Simulation summary

[r²SCAN] Ru substituting for Si at the coincidence interface of Si-terminated CoSi2(111) with Ta-terminated WC-type TaN(0001), one solute atom per 0.86 nm², matched at 7:12 surface cells, rotated by 10.9°, TaN strained by -2.2% and -2.2% (remark: not checked against measurements; an idealized interface, with no sites tried inside the TaN; may depend strongly on the coverage; the conductor would break within itself first): free-surface segregation energy (substitutional, bulk CoSi2 reference, solute on the CoSi2 fracture face, negative = binding) = -0.79 eV